formula  symmetry  system  method  result
ZnIn2S2Se2  P1  chlorine-on-sulfur substitution (site 2 of 2), substituted fraction x = 1/10  PBEsol  substitution energy 0.62 eV
MnRhAsO  P4/nmm  neutral rhodium vacancy, 32-atom simulation cell  HSE06  density of states within about 0.4 eV of the Fermi level 0.190 states/eV per atom; net spin moment of the cell 0.017 μB; largest spin moment on one atom 4.197 μB